Calculated properties

CoAl (Pm$\bar{3}$m, no. 221), stretched along [110], otherwise unconstrained / r²SCAN (remark: run without spin, though a magnetic state lies lower at the highest stress; past the first instability in r2SCAN) / shortest Co–Al bond length at peak stress among bonds present in the unstrained crystal 2.39 Å / maximum Co–Al bond length at peak stress (bonds as defined in the unstrained crystal) 2.84 Å / minimum Co–Co distance at maximum stress among atoms that are neighbors in the unstrained crystal 2.72 Å / length of the longest original Co–Co bond at the stress maximum 3.17 Å / minimum Al–Al distance at maximum stress among atoms that are neighbors in the unstrained crystal 2.72 Å / length of the longest original Al–Al bond at the stress maximum 3.17 Å